{"formula": "Rh3PtGa2 intermetallic", "sg": "P2/m", "xc": "DFT-LDA", "remark": "doubtful: it includes the strain energy of another functional's geometry", "formation energy from the elements [eV/atom]": -0.48}